First-principles data

[r2SCAN meta-GGA] Ga_Al centre near the interface of Al2O3-capped Al0.25Ga0.75N(0001), 2.2 Å into the amorphous Al2O3 from interface 1, the Ga face, (0001), of Al0.25Ga0.75N against Al2O3, at a site bonded to 5 O, Fermi level at the VBM of Al0.25Ga0.75N, against α-Ga and fcc Al (remark: one site in one model; not checked against measurements): ΔE_f, charge state 0 = 2.86 eV
[r2SCAN meta-GGA] N on O's site near the interface of SiO2 on Si(001), 0.5 Å into the amorphous SiO2 from interface 2, at a site bonded to 2 Si, Fermi level at the VBM of Si, against N2 molecules and O2 molecules (remark: one site in one model; includes a wider rearrangement of the stack; not checked against measurements): ΔE_f, charge state +1 = 5.59 eV
[r2SCAN+rVV10//rev-vdW-DF2] Al(CH3)2 on Al/Ir-terminated IrAl(110) with 15.6 preadsorbed Ir atoms per nm², surface cell area 1.02 nm² (remark: the same calculation in rev-vdW-DF2 missed its lab check on clean surfaces; an adsorbed state may be short-lived): formation energy referenced to solid Al and gas-phase CH4 and H2 = -1.14 eV, weakening of adsorption relative to the clean surface (positive if weaker) = -0.50 eV
[HISS] O interstitial near the interface of SiO2 and Si0.75Ge0.25(110) strained to Si, 0.3 Å into the Si0.75Ge0.25 from interface 1, bonded to 2 Si at charge 0, bonded to 2 Si at charge -2, Fermi level at the VBM of Si0.75Ge0.25, against O2 molecules (remark: one site in one model; not checked against measurements): ΔE_f, charge state 0 = -4.23 eV, ΔE_f, charge state -2 = 1.52 eV
[rev-vdW-DF2] NH2/Ir(211) with 1.6 acac nm⁻² preadsorbed, 1.82 nm² cell, acac: acetylacetonate (remark: this method missed its lab check on clean surfaces; the layer has a lower arrangement that the search missed; the search may have missed a lower arrangement of the layer): formation energy ΔE_f with respect to gaseous NH3 and H2 = -1.15 eV
[HSE06+D3(BJ)] a W vacancy near the interface of amorphous HfO2 on monolayer WSe2, 3.2 Å into the monolayer WSe2 from interface 1, at a site bonded to 6 Se, Fermi level at the VBM of monolayer WSe2, against bcc W (remark: one site in one model; the defect moves or rebonds away from this site; a hybrid's energy for a metal is a doubtful reference; not checked against measurements): ΔE_f, charge state +2 = 4.63 eV
[rev-vdW-DF2] NH2 on Ru/Si-terminated CsCl-type RuSi(110) precovered with 14.4 Si atoms per square nanometre, surface cell area 0.97 nm² (remark: this method missed its lab check on clean surfaces; the surface itself rearranges): formation energy ΔE_f with respect to gaseous NH3 and H2 = -0.59 eV, weakening of adsorption relative to the clean surface (positive if weaker) = -0.28 eV
[r2SCAN+rVV10//rev-vdW-DF2] adsorbed CF on Ru(0001) with preadsorbed I at 5.9 atoms/nm², surface cell area 1.02 nm² (remark: the same calculation in rev-vdW-DF2 missed its lab check on clean surfaces): formation energy taking CH4(g), HF(g) and H2(g) as reference states = 1.60 eV, weakening of adsorption relative to the clean surface (positive if weaker) = 0.48 eV